Computed values

Formula; Symmetry; Method; Permittivity at 633 nm (ε1); Permittivity at 633 nm (ε2)
CaAg₄P₂; R-3m; r2SCAN; 16; 20
SrLaIn; Pnma; r2SCAN; -4.1; 20
indium bismuthide; Immm; r²SCAN+rVV10; -29; 39
Ag3Au4Sn2; P-1; r2SCAN; -17; 18
Ca₂Au₄Ga₃Sb; P-4m2; r2SCAN; -8.7; 14
Hf2NbAg; P4/mmm; r2SCAN; -3.5; 16
LaNiRhSbP; P4/nmm; r2SCAN; 4.2; 19
A15 chromium; -; r2SCAN; -6.0; 43
ZnIn₂Bi; P4/mmm; r²SCAN+rVV10; -44; 24
Ca₃Cu₄Sn₄; Immm; r2SCAN; 3.6; 14
Sc₂Pt₄AlSn; Amm2; r2SCAN; 1.9; 22
Mg₆RhSn₂; P-62m; r2SCAN; -1.3; 33